## orthorhombic SnPb7S4Se4 in Cmmm, #65
PET-MAD-S 1.6 (machine-learned potential) results
lowest Γ-point phonon frequency excluding acoustic modes (imaginary reported as negative): -135.2 cm-1